Calculated properties

formula; symmetry; system; functional; remark; result
aqueous SiH2(OH)-GeH3 + F⁻ reaction (Si–Ge cleavage, SiGe cluster model); -; 3 additional explicit H₂O, etchant at 1 mol L⁻¹, associative reaction path; ωB97M-V/SMD//B3LYP-D4; "this method missed its lab check; no saddle was found, so a constrained structure stands in for it"; electronic energy of the first transition state (Si-F bond formation) relative to the separated reactants -17.2 kJ/mol
adsorbed Al(CH3) on the (0001) surface of ruthenium; -; in-plane cell area 1.02 nm²; rev-vdW-DF2; not checked against measurements; "average formation energy per adsorbate at a coverage of 1.0 nm⁻², relative to bulk Al and gas-phase CH4 and H2 -1.04 eV; average formation energy per adsorbate at a coverage of 5.9 nm⁻², relative to bulk Al and gas-phase CH4 and H2 -1.25 eV; average formation energy per adsorbate at a coverage of 6.9 nm⁻², relative to bulk Al and gas-phase CH4 and H2 -1.26 eV; average formation energy per adsorbate at a coverage of 8.8 nm⁻², relative to bulk Al and gas-phase CH4 and H2 -1.12 eV; average formation energy per adsorbate at a coverage of 9.8 nm⁻², relative to bulk Al and gas-phase CH4 and H2 -0.97 eV; average formation energy per adsorbate at a coverage of 11.8 nm⁻², relative to bulk Al and gas-phase CH4 and H2 -0.53 eV"
monoclinic As2Se3; P21/c; Ge on As's site, on the 4e site with 3 Se neighbours at a mean 2.42 Å; HSE06 hybrid DFT; not checked against measurements; "(+1/−1) thermodynamic transition level above the valence band edge 0.83 eV; (+1/−1) thermodynamic transition level below the conduction band edge 1.23 eV"
tetragonal rutile SnO2; -; Ge_Sn, charge-neutral; DFT (PBEsol); -; "Ge–O distance to the 4 nearest O neighbors 1.95 Å; harmonic germanium–oxygen stretch constant for the 4 closest oxygen atoms 4.1 eV/Å²; Ge–O distance (5th to 6th nearest O atoms) 1.96 Å; bond-stretching force constant k between Ge and its 5th through 6th closest O atoms 3.3 eV/Å²"
NH3/C54-TiSi2(001), clean surface; -; adsorbed without dissociation, 0.64/nm²; r²SCAN+rVV10; "not checked against measurements; the thin slab distorts; the surface is metastable, as it has a lower form"; adsorption energy E_ads (negative = exothermic) -1.36 eV
amorphous phase of InGaZnO4 (3 K/ps quench); -; "O atom (bonded to 1 In and 2 Ga; to 1 In, 2 Ga and 1 Zn without the defect; 3.37 Å from the defect) at interstitial H (charge -1; as H on metal; nearest metals Zn at 1.7 Å, In at 1.8 Å, In at 2.8 Å, Ga at 3.3 Å and Zn at 3.5 Å)"; HSE06 on r²SCAN geometries; "such values missed their lab check; a learned potential made the glass; usually not the lowest form at this charge"; ¹⁷O quadrupolar coupling constant C_Q 6.05 MHz
bare W(110); -; "MoOCl4 adsorbed on a full inhibitor layer of butylphosphonic acid (bound by BuPO3H2 → PC4H10O3* + ½ H2; 5.4 per nm²), less one molecule per cell,, 1.48 nm² cell"; transition-state theory on optB88-vdW//r²SCAN+rVV10; "not checked against measurements; each molecule is taken to wait as the bound ion; the adsorbed precursor is ionized, so this holds only at about one per cell; the reference layer relaxed to a lower form; with estimated vibrations"; "Arrhenius parameter Ea of molecular desorption at 400 °C 2.60 eV; log10(k_des/s⁻¹) for molecular desorption at 250 °C -8.5; log10(k_des/s⁻¹) for molecular desorption at 400 °C -2.9; log10(k_des/s⁻¹) for molecular desorption at 550 °C 0.7"
gaseous GeBr2I2; -; name: dibromodiiodogermane; ωB97M-V//ωB97X-D3(BJ); -; "I 5p contribution to the orbital occupied by the extra electron at the optimized anion geometry 49 %; Ge 4s contribution to the orbital occupied by the extra electron at the optimized anion geometry 28 %; Br 4p contribution to the orbital occupied by the extra electron at the optimized anion geometry 16 %; Ge 4p contribution to the orbital occupied by the extra electron at the optimized anion geometry 4 %; rms radius of the anion orbital holding the extra electron after geometry relaxation 2.8 Å"
the reaction CH3CH* → CH3* + CH* on Mo(321); -; -; rev-vdW-DF2; this method missed its lab check; activation energy (Ea) relative to the adsorbed reactant state 0.81 eV
adsorbed Rh(c-CCHCHCHCH)(CO)2 on Rh(111); -; -; rev-vdW-DF2; a ligand is bound by another atom than usual; "d_min(Rh_ads-Rh_surf) 2.59 Å; shortest C–Rh bond length between adsorbate and surface 1.95 Å; longest Rh-C bond length in the adsorbate 2.01 Å; r_max(C–C), adsorbate-internal bonds 1.49 Å; intramolecular Rh–O bond length of the adsorbed species 2.29 Å; longest C-O bond length in the adsorbate 1.23 Å"
AlN; -; Vac_Al-H_i, charge 0, spin 1, about Cs symmetry, nucleus: Al with 4 N at 1.87 to 1.89 Å, 1.87 Å from the atom with the most spin, mean of 2 alike, the lower in isotropic coupling's size of 2 such; HSE06 hybrid DFT; -; "²⁷Al quadrupolar coupling constant 2.61 MHz; EFG asymmetry parameter η 0.86; integrated spin magnetization in the atom's Voronoi volume -0.002 electrons; s-projected spin magnetization within the atom's PAW sphere -0.003 electrons; Np↑ − Np↓ in the atom's PAW sphere -0.005 electrons; d-projected spin magnetization within the atom's PAW sphere 0.004 electrons"
Al on Zr's site in a stack of monoclinic ZrO2(010) between TiN(001) electrodes with 5.5 more O per nm²; -; 3.4 Å from the electrode's outer plane at interface 1, in the monoclinic ZrO2, at a site bonded to 7 O, 9.2×10¹³ per cm²; r2SCAN meta-GGA; "one site in one model; the defect moves or rebonds away from this site; includes a wider rearrangement of the stack; not checked against measurements"; E_form at the electrode's EF, chemical potentials from fcc Al and hcp Zr 1.69 eV
hydroxylated monoclinic ZrO2(-111), with 4.5 bridging OH per nm²; -; reaction O-H* + Hf(NO3)4 → O-Hf(NO3)3* + HNO3, 1.33 nm² cell; ωB97M-V//r²SCAN+rVV10; "r2SCAN+rVV10 missed its lab check on barriers; a higher saddle may lie on the way; a lower path may exist; includes a rearrangement of the surface; the adsorbed molecule has a nearly broken bond; the saddle may be that of another motion"; reaction barrier from the adsorbed state 1.76 eV
Ti2N; P42/mnm; Ag on Ti's site, rich limits set by the pure elements or spontaneous vacancies, ignoring other compounds; PBEsol on r²SCAN geometries; not checked against measurements; "E_sol(Ag), Ti-rich, μ_Ag = E_bulk(Ag) 4.17 eV; E_sol(Ag), N-rich, μ_Ag = E_bulk(Ag) 1.97 eV"
wurtzite-structure GaN with 41.7% of its cation sites occupied by Sc; -; biaxially strained (+2%) (0001) film, single Ga28Sc20N48 SQS, coherent polarization reversal through the layered hexagonal phase; DFT-LDA; -; spontaneous polarization Ps (half the switched charge along c) 98.1 μC/cm2
fully strained Al0.25Ga0.75N on (0001) GaN; -; "Ga atom (bonded to 1 H at 1.84 Å and 4 N at 1.98 to 2.04 Å; bonded to the added H; 4.2 Å into the Al0.25Ga0.75N from the interface at the Ga face (0001) of GaN) (the lower in binding energy of 2 such) at interstitial H (charge -1; 4.8 Å into the Al0.25Ga0.75N from the interface at the Ga face (0001) of GaN) in a stack"; PBEsol ΔSCF on HSE06 geometries; "atoms' shifts narrowly missed their lab check; one small model of the interface; the alloy is an ordered stand-in; includes this model's interface dipole"; "Ga 2p binding energy minus its average over interior sites of the GaN without the defect -0.56 eV; ΔE_init(Ga 2p) relative to the mean binding energy inside defect-free GaN -0.62 eV; final-state shift ΔE_fin(Ga 2p) relative to the defect-free GaN interior mean 0.06 eV"
surface-hydroxylated anatase TiO2(001) (4.7 OH_t/nm²); -; "Ti atom (in Cl2Ti; bonded to 2 Cl, and to 2 O of the surface) of the adsorbed product of the step O-H* + O-TiCl3* → (O)2TiCl2* + HCl (earlier: TiCl4 binds at O-H and loses Cl as HCl), adsorbed at an areal density of 0.78/nm²"; PBEsol ΔSCF on r²SCAN+rVV10 geometries; "its lab check passed, but had no case like this; the real surface's full reconstruction is left out; its calibration, in a metal, may not carry over; the product may have lower forms; less sure for a transition metal in a compound"; Ti 2p3/2 binding energy (referenced to the vacuum level of the adsorbate-free surface, calibrated to one measured line) 462.72 eV
ZrO2 (Pca2₁) doped with Ge at 6.25% of the cation sublattice; -; zero stress, single Zr30Ge2O64 SQS, lowest-energy unconstrained switching path found, 32 f.u. reversed; r²SCAN+rVV10; -; "transition-state volume per cation 33.87 Å³; calculated energy gap (at the transition state) 4.42 eV"
amorphous SiO2 with 4.1×10¹⁴ OH/cm²; -; inhibitor layer of 1-hexyne (bound by BuCCH + H* → C6H11*), A = 1.45 nm² per cell; ωB97M-V//r²SCAN+rVV10; "r2SCAN+rVV10 missed its lab check on layers' densities and losses; one patch of a glass that a learned potential made; the slab has a lower form; this layer may not form"; saturated surface coverage, with filling stopped when sites run out or the energy gain per further molecule is more than 0.7 eV below that of the first 3.4 molecules per nm²
cubic AlNi; Pm-3m; freestanding (100) thin film (t = 1.29 nm), 9-atomic-layer slab, Al termination on both surfaces, ordered F overlayer adsorbed on the upper one at a coverage of 6.1 atoms/nm², 300 K, current ∥ [010], atomic-sphere projection; r2SCAN meta-GGA; -; "fraction of the ballistic conductance carried by layer 6 from the top (Ni) 18.9 %; fraction of the ballistic conductance carried by layer 7 from the top (Al) 1.8 %; fraction of the ballistic conductance carried by layer 8 from the top (Ni) 20.1 %; fraction of the ballistic conductance carried by layer 9 from the top (Al) 3.0 %"
gaseous GaH(NH3); -; name: amminehydridogallium; B2GP-PLYP-D3(BJ)//ωB97X-D3(BJ); not checked against measurements; "VIE 7.25 eV; adiabatic ionisation energy 6.92 eV"
antipolar orthorhombic (Pbca) HfO2 with W on 12.5% of the cation sites and charge-compensating vacancies on 6.25% of the cation sites; -; cell and ions relaxed to zero stress, single Hf26W4O64 SQS cell; HSE06 on r²SCAN+rVV10 geometries; not checked against measurements; calculated energy gap (counting any defect levels) 3.83 eV
hydroxylated wz-ZnO(0001) (5.6 μ-OH nm⁻²); -; "surface O atom (bonded to H and Zn, and to In of the adsorbate; donating an H bond to O; 0.5 Å above the adsorbate-free surface's top heavy atom) beside the adsorbed product of the step O-H* + InMe3 → O-InMe2* + CH4, adsorbed at an areal density of 0.92/nm²"; r²SCAN on r²SCAN+rVV10 geometries; "the slab has an unscreened polarization field; the product may have lower forms"; "Q_Bader of O (ground state) -1.35 e; Bader charge of O with the core hole (hole charge included) -0.85 e"
Cu–Cl bond scission on electron attachment to gas-phase CuCl giving Cu⁻ and neutral Cl; -; -; B2GP-PLYP-D3(BJ)//ωB97X-D3(BJ); not checked against measurements; reaction threshold energy from thermochemistry at 0 K 2.58 eV